Simulation summary

Task: estimate the PET-MAD-S 1.6 (machine-learned potential) result for a ZnTe(100) slab (space group P42/mnm, tetragonal) (7.4-Å-thick slab).
Answer: surface energy 0.12 J m-2
Measurements on ZnTe (F-43m) find a surface energy of 0.56 J/m² ((110) face, fracture energy, fracture experiments).

Q: What does HSE give for a neutral Al-on-Ag antisite in Au4AgZn2Al (space group R-3m) (32-atom cell)?
A: The density of states within about 0.4 eV of the Fermi energy is 0.215 states/eV per atom.

Task: estimate the LDA result for Mg5YAg6 (space group P2/m) (remark: doubtful: it includes the strain energy of another functional's geometry).
Answer: formation energy -0.25 eV atom⁻¹

Task: estimate the r2SCAN+rVV10 result for Lu8O8H3F5 (space group R3m, rhombohedral).
Answer: formation energy -3.55 eV atom⁻¹

Task: estimate the MACE-MPA-0 (machine-learned potential) result for VZr2Hf4Sb2 (space group Amm2, orthorhombic).
Answer: formation energy -0.36 eV atom⁻¹

Q: What does GGA-PBEsol give for Ni4RuCo5Rh2 (space group Cm, monoclinic) (remark: doubtful: it relaxed to a cell whose proportions differ from the given one's by over 8%)?
A: The formation energy is 0.07 eV atom⁻¹.

Task: estimate the HISS result for a slab model of the (010) surface of CdMgS2 (≈13 Å thick, Mg → Zn substitution at the outermost Mg sites).
Answer: computed E_g 1.62 eV

Task: estimate the LDA result for the (100) surface of ZrCuSiP (space group P4/nmm) (3.6 Å film).
Answer: density of states within about 0.2 eV of the Fermi energy 0.426 states/eV per atom